First-principles data

- La2MgGa (Cmcm): r2SCAN DOS(EF) 0.74 per eV per atom
- AgIn3Sn2Se8 (R3m): r2SCAN+rVV10 DOS(EF) 0.18 per eV per atom